Simulation summary

Within r²SCAN+U+rVV10 shifted to the HSE06 gap, K3VCl7 (Cm) is found to have a principal index of refraction at λ = 589 nm with vibration direction 20° from c of 1.99, a RI at 589 nm (along b) of 2.09 and a 589 nm refractive index along an indicatrix axis inclined at 37° to a of 2.30.

C14H8Br2 (C2/c, monoclinic) was studied in r²SCAN+rVV10 shifted to the HSE06 gap, where its principal index of refraction at λ = 589 nm with vibration direction 18° from c equals 1.62, its RI at 589 nm (along b) equals 2.21 and its 589 nm refractive index along an indicatrix axis inclined at 40° to a equals 2.45.